r²SCAN+rVV10 run on α-cristobalite SiO2(101) with 4.9 single silanols per nm², reaction Ge-O-H* + GaMe3 → Ge-O-GaMe2* + CH4 (next cycle's ligand exchange; following O-H* + GeCl4 → O-GeCl3* + HCl and then O-GeCl3* + H2O → O-GeCl2(OH)* + HCl and then O-GeCl2(OH)* + H2O → O-GeCl(OH)2* + HCl and then O-GeCl(OH)2* + H2O → O-Ge(OH)3* + HCl; the grafted Ge is bonded to one O of the surface), 1.63 nm² cell (remark: not checked against measurements) finished: pre-reaction adsorption energy (negative = energetically favorable) = -0.87 eV, reaction energy from separated reactants to separated products = -1.34 eV, energy of reaction ΔE_r at the most favourable site studied (reactants and products both separated) = -1.78 eV, energy change on going from infinitely separated reactants to surface-bound products, before any desorb = -1.63 eV, energy required to desorb the gaseous product = 0.28 eV
rev-vdW-DF2//r²SCAN+rVV10 run on Si(100)-(2×1), with one I on each dimer atom, etch step (*Si)2(*SiI)SiI + NH3(g) → (*Si)2(*SiI)Si(NH2) + HI(g) (NH3 replacing I), 1.18 nm² cell (remark: not checked against measurements; includes the strain of a crowded layer) finished: energy of adsorption before reaction (negative = favourable) = -0.16 eV, reaction energy from separated reactants to separated products = 0.32 eV, final-state energy relative to the separated reactants (products still adsorbed) = 0.04 eV, E_des of the gaseous product = 0.28 eV